DFT results

DFT-r2SCAN predicts that the (130) surface of RbEr2Cu3Se5 (space group Cmcm) has a surface energy per unit area of 0.37 J/m².

DFT-r2SCAN predicts that the (0 0 1) face of Ba4Si3Zn (space group Pmm2, No. 25) has a surface energy per unit area of 0.24 J/m².

DFT-r2SCAN gives the (0 1 0) face of MnP-type IrSi a surface energy per unit area of 2.05 J/m².

DFT-r2SCAN predicts that La4Ni3Rh (space group Pmm2, No. 25) has a calculated Eg of 0.00 eV.

r2SCAN+rVV10 gives the (0 1 0) face of Bi2Cs3Tl (space group Ibam, No. 72) a surface energy per unit area of 0.17 J/m².

DFT-HSE06 gives NaLa(CO3)2 (space group Pmc21) a magnetization M of 0.00 Bohr magnetons per atom.

B3LYP gives ScGa31O48 (space group R3) a calculated Eg of 4.68 eV.

r2SCAN+rVV10 gives Ba2Sb3Sn (space group Pnma, No. 62) a mass density of 5.87 g/cm^3, a decomposition energy ΔEd (compound minus competing phases) of 39 meV per atom, an atomisation energy per atom of 3.56 eV per atom and a N(EF) of 0.24 per eV per atom.

DFT-r2SCAN gives Hf3Ni7Si4 (space group C2/m, No. 12) a mean atomic volume of 13.0 Å³/atom.

DFT-HSE06 predicts that CdHg2S4Zn (space group I-42m, No. 121) has a hole Fermi surface complexity factor (HSE06) of 2.4, a mh* in the lightest direction (HSE06) of 0.73 m_e, a maximum effective mass of holes over all directions with the HSE06 hybrid functional of 0.83 m_e, a min[E_VB1(k) − E_VB2(k)] for the top two valence bands near the VBM (HSE06) of 0.00 eV, an assured valence-band Fermi surface complexity factor Nv*K* from HSE06 of 2.4 and an assured DOS mass md* for holes from HSE06 of 1.36 m_e.

DFT-HSE06 gives Ga3LaMgO7 (space group Cmm2, No. 35) a calculated minimum direct energy gap of 4.67 eV.

r2SCAN+rVV10 predicts that O9SrV4 (space group P4/n, No. 85) has a shear modulus of elasticity of 39 GPa and an elastic modulus of 95 GPa.